DFT results

1. orthorhombic perovskite VNdO3: DFT-r2SCAN density 6.85 g/cm³, energy above competing phases -92 meV/atom; vs expt.: density = 6.868 g/cm³ (perovskite, from unit-cell volume)
2. rhombohedral RhAlLa2O6 (No. 148): DFT-r2SCAN density 7.17 g/cm³, energy above competing phases 18 meV/atom, cohesive energy 6.38 eV/atom
3. orthorhombic HfLiRbS3 (No. 63): DFT-r2SCAN density 4.45 g/cm³, energy above competing phases 6 meV/atom, cohesive energy 4.66 eV/atom
4. monoclinic ordered Sn0.5Ge0.5Te (No. 11): r2SCAN+rVV10 density 6.10 g/cm³, energy above competing phases 48 meV/atom, cohesive energy 3.26 eV/atom
5. cubic Nb4ZnS8 (No. 216): DFT-r2SCAN density 4.56 g/cm³, energy above competing phases 34 meV/atom, cohesive energy 5.11 eV/atom
6. Na3Pr2YO6 (C2/m): r2SCAN+rVV10 density 5.00 g/cm³, energy above competing phases 41 meV/atom
7. tetragonal Bi3In5O (No. 140): r2SCAN+rVV10 density 8.55 g/cm³, energy above competing phases 127 meV/atom, cohesive energy 2.89 eV/atom, states at Fermi level 0.36 per eV per atom
8. rhombohedral Al16Sb19 (No. 146): r2SCAN+rVV10 density 4.37 g/cm³, energy above competing phases 34 meV/atom, cohesive energy 3.41 eV/atom
9. trigonal RuCa27C26Se9 (No. 156): B3LYP density 2.95 g/cm³
10. triclinic Zr12O23 (No. 1): DFT-r2SCAN density 5.74 g/cm³, energy above competing phases 30 meV/atom, cohesive energy 7.48 eV/atom
11. rhombohedral InLuSe2 (No. 166): r2SCAN+rVV10 density 6.91 g/cm³, energy above competing phases 39 meV/atom, cohesive energy 4.59 eV/atom
12. cubic Pt7IrTi8Ge8 (No. 216): DFT-r2SCAN density 9.96 g/cm³, energy above competing phases 3 meV/atom, cohesive energy 5.75 eV/atom, states at Fermi level 0.40 per eV per atom
13. trigonal Tc2CaO8 (No. 164): DFT-r2SCAN density 3.01 g/cm³, energy above competing phases -138 meV/atom, cohesive energy 5.33 eV/atom
14. In3Te2 (P-3m1): r2SCAN+rVV10 density 6.31 g/cm³, energy above competing phases 129 meV/atom, cohesive energy 2.81 eV/atom, states at Fermi level 0.43 per eV per atom
15. NaNbN2 (R-3m): DFT-r2SCAN density 5.02 g/cm³, cohesive energy 5.26 eV/atom
16. hexagonal TaNaSe2 (No. 194): r2SCAN+rVV10 density 7.55 g/cm³, energy above competing phases -17 meV/atom, cohesive energy 4.83 eV/atom